wet-etch step in which HF in water breaks the Si-O bond of the SiO2 cluster model Si(OH)2F-OSi(OH)3, no additional explicit H2O molecules, 1 mol/L etchant, associative route / ωB97M-V/C-PCM//B3LYP-D4 (remark: this method missed its lab check; the change with temperature is unreliable) / log10 of the Eyring rate constant per bond (s⁻¹) at 80 °C and 1 M etchant: -2.9
a Ge vacancy near the interface of GeO2 on Ge(001), 5.1 Å into the Ge from interface 1, at a site bonded to 4 Ge / HSE06 hybrid DFT (remark: one site in one model; one charge is only metastable; a nearby site is lower; a lower state of another sort isn't counted; not converged with the cell's size; this method missed its lab check) / ε(-3/-4) − E_VBM, Ge: 1.00 eV / (-3/-4) charge transition level below the CBM of Ge: -0.34 eV / trap energy ET − EV for the -3/-4 transition, with respect to the a-GeO2 valence band: 4.54 eV / conduction band minimum of amorphous GeO2 minus the (-3/-4) charge transition level: 0.65 eV
amorphous Ga2O3, O atom (bonded to 3 Ga; 2.65 Å from the defect) at an O vacancy holding two H (charge +2; as one H on metal and a hydroxyl; the missing O was bonded to 3 Ga; nearest metals Ga at 1.8 Å, Ga at 1.9 Å, Ga at 2.3 Å, Ga at 3.0 Å and Ga at 3.7 Å) / r2SCAN meta-GGA (remark: not checked against measurements; a learned potential made the glass; without the cell's charged background, about 0.2 eV higher per unit of positive charge; with the core hole its sign may differ) / initial-state O 1s binding energy relative to the average for oxygen in the defect-free film: 0.65 eV / initial-state O 1s core-level binding energy shift relative to the same atom in the defect-free structure: 0.32 eV
exit-channel complex of the gas-phase SiF2(CH3)2 + Al(CH3)3 → SiF(CH3)3 + Al(CH3)2F ligand exchange, multiplicity = 1 / ωB97X-D3(BJ) / distance between the Si and F atoms whose bond is broken in the reaction: 3.16 angstrom / Si–F Mayer BO (bond cleaved in the reaction): 0.03 / distance between the Al and C atoms whose bond is broken in the reaction: 3.89 angstrom / Al–C Mayer BO (bond cleaved in the reaction): 0.00 / Si-C bond distance (bond that forms during the reaction): 1.85 angstrom / Si–C Mayer BO (bond made in the reaction): 1.19
wurtzite zinc oxide (P63mc), Re_Zn defect, ground-state structure at each charge state q / HSE06 hybrid DFT (remark: not checked against measurements) / charge-state +2 relaxation volume, Fermi level pinned to the valence band edge: 12.2 Å3 / relaxation volume (charge state +2, electron reservoir at the CBM): 17.4 Å3 / dE_f/dε_∥ ((001) biaxial strain, tension positive, charge state +2, EF = E_VBM): -205 meV/% / dE_f/dε for uniaxial stress ∥ [100] (ε > 0 in tension, q = +2, EF = E_VBM, min. over orientations): -82 meV/% / upper limit over orientations of the formation energy vs. tensile strain slope, uniaxial stress along [100], charge +2, Fermi energy at the valence band edge: -9 meV/%
diamond cubic Si (Fd-3m), interstitial Cu, neutral, 1 unpaired electron / HSE06 hybrid DFT / Cu self-force constant (same in all directions): 3.1 eV/Å²
monoclinic HfO2(010) between W(110) electrodes with 5.6 more O per nm², W atom (bonded to 1 H at 1.84 Å and 10 W at 2.65 to 3.18 Å; bonded to the added H; 2.1 Å into the electrode from the electrode's outer plane) at interstitial H (3.3 Å into the electrode from the electrode's outer plane) in a stack / r2SCAN ΔSCF (remark: atoms' shifts narrowly missed their lab check; one small model of the interface) / W 4f core-level shift (CLS) referenced to the same atom in the defect-free cell: 0.11 eV
transition state for O diffusion into Si-terminated NbSi2(10-12), O coverage 1.0 atoms/nm², between the most stable surface site and the most stable subsurface site up to 2.15 Å deep / rev-vdW-DF2 (remark: the saddle leads to a state with a displaced host atom) / height of the oxygen atom over the uppermost atoms of the pristine surface: -0.59 angstrom / nearest O–Si separation: 1.67 angstrom / nearest O–Nb separation: 2.03 angstrom / Bader charge on O: -1.39 e
single Pd adatom at a type-A step edge (square microfacet) of Cu(111) / transition-state theory on r2SCAN+rVV10 (remark: this method missed its lab check on barriers; only a scale, as the barrier is under 3 kT) / terrace hopping rate per path at 25 °C: 1.4e+11 s⁻¹ / terrace hopping rate per path at 100 °C: 2.4e+11 s⁻¹ / terrace hopping rate per path at 250 °C: 4.2e+11 s⁻¹ / terrace hopping rate per path at 400 °C: 5.9e+11 s⁻¹
molybdenum phosphide (P-6m2), vacancy-mediated Mn diffusion, substitutional on the Mo site, paired with V_Mo / PBEsol on r2SCAN geometries (remark: the same calculation in r2SCAN missed its lab check) / activation energy of diffusion at a fixed vacancy concentration: 3.86 eV
uncoated rutile-phase TiO2(110), ordered monolayer of the thiol C6H5F9S (R-SH → RS* + H*, R = 1H,1H,2H,2H-perfluorohexyl, H* on a surface anion) / optB88-vdW on rev-vdW-DF2 geometries (remark: this kind of calculation missed its lab check; sensitive to the slab's thickness; at one density or more, protons moved, so the layer isn't quite the equation's product) / most stable coverage by energy per molecule (among 2.09, 2.61 and 3.49): 2.09 molecules/nm²
TS1 for aqueous H3PO4-assisted Si–N hydrolysis of the SiCN model cluster SiF3-N(CH3)2, 3 further explicit waters, etchant at 1 mol/L, associative path; at this point: Si-O forms and H transfer / ωB97M-V/SMD//B3LYP-D4 / Si-N Wiberg bond order (bond to the leaving group): 0.68 / central Si atomic charge (IAO): 2.08 e / intrinsic atomic orbital (IAO) charge of the departing nitrogen: -0.63 e / Wiberg bond index of the forming Si–O bond: 0.07
elementary step SiH3N(CH3)2* → SiH2N(CH3)2* + H* on the Co/Si-terminated CoSi(100) surface precovered by 3.2 Me-amd nm⁻², 1.56 nm² cell, Me-amd: N,N'-dimethylacetamidinate / harmonic transition-state theory on optB88-vdW//rev-vdW-DF2 (remark: the same calculation in rev-vdW-DF2 missed its lab check on clean surfaces' barriers; the layer has a lower arrangement that the search missed; any barrier to entering the layer is left out; may be too fast, as any rise to the separated fragments isn't counted) / base-10 logarithm of the reaction probability per incident gas molecule at 300 °C, if not blocked by the layer: -2.5
gas-phase reaction between RhH(PF3)4 and OH yielding Rh(PF3)4 and H2O by abstraction / ωB97X-D3(BJ) / first reactant's reacting Rh–H bond length: 1.59 angstrom / Mayer bond order of the reacting Rh-H bond in the first reactant: 0.77 / Hirshfeld charge q_Rh in reactant 1: -0.02 e
(001)-oriented polar orthorhombic Hf0.5Zr0.5O2 (space group Pca2_1) between short-circuited (0001)-oriented zirconium electrodes, 8 cation planes thick, ordered alloy, hcp Zr strained to fit the film, abrupt single-domain model, polarization counted from cubic fluorite, polarized from bottom to top, with one O moved from the film's outermost layer into the electrode at the top interface, one per 79 Å², neutral cell, planes counted from the interface that the polarization points away from / r2SCAN+rVV10 (remark: not checked against measurements; the electrode is strained by up to 6.6%; an electrode reconstructed) / average Bader charge of the cations in cation plane 7: 2.65 e / average Bader charge of the cations in cation plane 8: 1.89 e
gaseous SnMe2(SiH3), name: dimethyl(silyl)tin / binary-encounter-Bethe (BEB) theory on G0W0 levels//ωB97X-D3(BJ) (remark: not checked against measurements) / total electron-impact ionization cross section at 8 eV: 0.107 Å² / total electron-impact ionization cross section at 10 eV: 0.593 Å² / total electron-impact ionization cross section at 12 eV: 1.61 Å² / total electron-impact ionization cross section at 15 eV: 3.79 Å² / total electron-impact ionization cross section at 20 eV: 7.93 Å² / total electron-impact ionization cross section at 30 eV: 13.0 Å²
zinc interstitial in amorphous Na2Si2O5, charge state +1, ground-state site in each structural model, averaged over models / r2SCAN meta-GGA (remark: this method missed its lab check; a learned potential made the glass) / distance from Zn to its nearest neighbor: 2.00 angstrom
gaseous Sn(tBu)(NMe2), name: (tert-butyl)(dimethylamido)tin / binary-encounter-Bethe (BEB) theory on G0W0 levels//ωB97X-D3(BJ) (remark: not checked against measurements) / E(σ_max) for electron-impact ionization: 68 eV
iridium (Fm-3m), randomly distributed Sn_Ir substitutional defects, 5.8 defects per 100 lattice sites, static lattice, directionally averaged / r2SCAN + Kubo-Greenwood on PBEsol geometries / residual resistivity ρ0: 26.5 μΩ·cm / residual resistivity per unit defect concentration: 4.6 μΩ cm per % of sites
β-Si3N4(0001) with NH2 and NH coverages of 6.0 and 6.0 nm⁻², band of the wag of NH2 bonded to Mo (mixed with the torsion of NH2 bonded to Mo; one mode per cell) at the reacting site after the step N-MoF5* + NH3 → N-MoF4(NH2)* + HF (earlier: MoF6 binds at N-H and loses F as HF; one surface proton had also moved), cell area 1.5 nm² / r2SCAN+rVV10 (remark: such values missed their lab check in r2SCAN+rVV10; the product may have lower forms) / band position (harmonic approximation): 640 1/cm
a Si dangling bond (backed by three N) with added NH2 near the interface of Si3N4 on the polar faces of GaN, 1.0 Å into the amorphous Si3N4 from interface 2, the N face, (000-1), of GaN against Si3N4 / HISS (remark: one site in one model; the site was built around H, so may be tight; a lower structure may be missing; not checked against measurements) / BE relative to a free NH2 radical (positive = bound), charge state 0 initial and final: 4.43 eV / NH2 binding energy vs. the free radical, positive when bound, EF at GaN mid-gap: 3.10 eV / Eb(NH2) relative to the isolated NH2 radical, Eb > 0 if bound, EF = EC of GaN: 4.17 eV
gaseous Mo(dmae), name: (2-dimethylaminoethoxo)molybdenum / binary-encounter-Bethe (BEB) theory on G0W0 levels//ωB97X-D3(BJ) (remark: not checked against measurements) / maximum total electron ionization cross section σ_max: 23.1 Å² / E(σ_max) for electron-impact ionization: 72 eV
W(110) with a terrace Br density of 3.5 per nm², etch step *WBr4 + *Br → WBr5(g) (the W is an adatom, and takes Br from the terrace), 1.13 nm² surface cell / r2SCAN+rVV10 (remark: a structure isn't fully relaxed; other bonds change too; the saddle may be that of another motion) / zero-point vibrational energy correction to the activation barrier: 0.00 eV
gas-phase ligand-exchange reaction GeCl3CH2CH3 + Zn(C2H5)2 → GeCl2(CH2CH3)2 + Zn(C2H5)Cl / CCSD(T)//ωB97X-D3(BJ) (remark: not checked against measurements) / ΔH_rxn at 298 K: -102.8 kJ/mol